Calculated properties

compound	symmetry	system	functional	remark	E_surf [J/m2]
Hf2TiO6 (001)	P42/mnm	4.7 Å film	LDA	doubtful: it includes the strain energy of another functional's geometry	2.79
MgIrRhAl (110)	F-43m	4.3 Å film	PET-OMat-S (machine-learned potential)	-	1.74